First-principles data

rev-vdW-DF2 gives the band of the torsion of OH bonded to Hf (one mode per cell) at the reacting site after the step Hf-O-H* + AlMe3 → Hf-O-AlMe2* + CH4 (earlier: HfCl4 binds at O-H and loses Cl as HCl, then H2O replaces the grafted group's Cl with OH, releasing HCl (three times)) on alpha-cristobalite SiO$_{2}$ (101) surface carrying 4.9 × 10¹⁴ single silanols/cm² (1.6 nm² cell) (remark: such values missed their lab check in r2SCAN+rVV10; the product may have lower forms; less sure, as it couples to atoms that were held) a harmonic frequency ω of 366 cm⁻¹. r2SCAN+rVV10 predicts that the band of the antisymmetric Al-N stretch of NH bonded to three Al (one mode per cell) at the reacting site after the step N-H* + HfCl4 → N-HfCl3* + HCl on AlN(10$\bar{1}$0) with NH$_{2}$ and H coadsorbed one per site on all first-layer Al and N atoms respectively (0.9 nm² cell) (remark: noisy force constants; the product may have lower forms; less sure, as it couples to atoms that were held) has a harmonic frequency ω of 703 cm⁻¹. r2SCAN+rVV10 predicts that the band of the Zr-O stretch of O bonded to Hf and Zr (mixed with the antisymmetric Zr-O stretch of O bonded to Hf and three Zr; one mode per cell) at the reacting site before the step O-H* + O-HfCl3* → (O)2HfCl2* + HCl (earlier: HfCl4 binds at O-H and loses Cl as HCl) on hydroxyl-covered monoclinic ZrO$_{2}$($\bar{1}$11) with 4.5 bridged OH groups per nm² (1.3 nm² cell) (remark: such values missed their lab check in r2SCAN+rVV10; less sure, as it couples to atoms that were held) has a harmonic frequency ω of 591 cm⁻¹ and a harmonic frequency with H replaced by D of 591 cm⁻¹. r2SCAN meta-GGA gives N incorporated on the S sublattice next to C incorporated on the S sublattice (N$_\text{S}$–C$_\text{S}$) in 2H-MoS$_{2}$ (2H polytype, at the measured lattice, charge -1, C3v symmetry, local vibrational mode: the highest of 4, 2-fold degenerate) a harmonic frequency ω of 734 cm⁻¹, a harmonic vibrational wavenumber (fewer displacements, as in the comparison of functionals) of 736 cm⁻¹ and a harmonic LVM frequency (defect carbon as ¹³C instead of ¹²C) of 708 cm⁻¹. r2SCAN+rVV10 predicts that a gain peak (mostly the O-H stretch of weakly hydrogen-bonded OH bonded to three La; the highest in wavenumber of 3 such) in the infrared difference spectrum (after less before, reacting groups only, field normal to the surface, 20 cm-1 line width) of the step O-H* + HfCl4 → O-HfCl3* + HCl on hydroxylated hexagonal La2O3(0001), with 10.0 OH per nm² (1.2 nm² cell) (remark: such values missed their lab check in r2SCAN+rVV10; one of several forms of this termination; the product may have lower forms) has a harmonic frequency ω of 3788 cm⁻¹. DFT (PBEsol) predicts that the band of the rock of CH3 bonded to N (the 3rd highest in wavenumber of 3 such; one mode per cell) at the reacting site before the step SiMe3* → SiMe2* + Me* (earlier: SiMe3(NMe2) dissociates at its bond to NMe2) on pristine Al(111) slab (1.1 nm² cell) (remark: such values missed their lab check in r2SCAN+rVV10) has a harmonic frequency ω of 1048 cm⁻¹. r2SCAN+rVV10 predicts that the band of the antisymmetric C-H stretch of CH3 bonded to C (mixed with the symmetric C-H stretch of CH2 bonded to C and Rh; the 2nd highest in wavenumber of 3 such; one mode per cell) at the reacting site after the step ZnEt2 → ZnEt* + Et* on pristine Rh(111) slab (1.0 nm² cell) (remark: such values missed their lab check in r2SCAN+rVV10; the product may have lower forms) has a harmonic frequency ω of 2994 cm⁻¹, an anharmonic frequency (Morse estimate) of 2854 cm⁻¹ and a harmonic frequency with H replaced by D of 2209 cm⁻¹. r2SCAN+rVV10 predicts that the band of the Si-O stretch of OH bonded to Si (the lower in wavenumber of 2 such; 6 modes per cell) at the reacting site before the step O-H* + Hf(NMe2)4 → O-Hf(NMe2)3* + HNMe2 on 4H-SiC(0001) with one Si–OH bond at every outermost Si atom (1.0 nm² cell) (remark: an idealized termination) has a mean harmonic wavenumber weighted by IR intensity of 856 cm⁻¹ and a harmonic frequency with H replaced by D of 854 cm⁻¹.